First-principles data

Task: estimate the r²SCAN result for Hf2NbPt [P4/mmm, no. 123].
Answer: unscreened free-carrier plasma energy ħω_p 5.61 eV, unscreened plasma energy (minimum over polarisation directions) 4.28 eV, lowest plasmon excitation energy 13.49 eV, −ε_1/ε_2 at 633 nm 0.33, solar absorptance at zero transmittance 36 % and daylight transmission at 10 nm thickness 22 %

Task: estimate the r²SCAN result for LiGaSnF6 [P312, no. 149].
Answer: electron eff. mass (ab plane) 0.79 mₑ and electron effective mass m_e* along the c direction 0.63 mₑ

Task: estimate the r²SCAN+U result for CuMgCoO4 [Imma, no. 74].
Answer: total magnetic moment per atom 0.0 μB per atom

Task: estimate the r²SCAN result for Zr3PdPt2ZnIn2 [Amm2, no. 38].
Answer: reflectivity (450 nm) 52 %, reflectivity (550 nm) 55 %, reflectivity (633 nm) 57 % and reflectivity (650 nm) 57 %

Q: What does r²SCAN give for YNi2Ge2 [I4/mmm, no. 139]?
A: The volume-normalized absorption cross section of a small nanosphere in water (400–700 nm) is 20 μm²/μm³ and the volume-normalized absorption cross section of a small nanosphere in water (700–1350 nm) is 8.8 μm²/μm³.

Q: What does r²SCAN give for CsK2(O2)3 [P6/mmm]?
A: The average electron effective mass is 3.40 mₑ.

Task: estimate the r²SCAN result for Rb6HgF12 [R-3, no. 148].
Answer: ΔH_f -2.1 eV/atom

Task: estimate the r²SCAN+rVV10 result for NaYBr4 [P2/m].
Answer: in-plane effective electron mass m*_e,∥ 0.85 mₑ, n-type DOS effective mass 3.4 mₑ, effective density of states in the conduction band at 300 K 1.6e+20 cm^-3, splitting between the lowest and second-lowest conduction bands 1.20 eV, hole effective mass m_h* 1.6 mₑ and intralayer hole effective mass 3.1 mₑ